Calculated properties

## HfSSe (Se-Hf-S upward) on ZrS2, AbC AcB stacked heterobilayer, anion positions in capital letters, lowest plane first, strained to remove the lattice mismatch
rev-vdW-DF2 results
remark: not checked against measurements; sensitive to the choice of valence shells
vertical distance between the nearest atomic planes of adjacent layers: 3.043 Å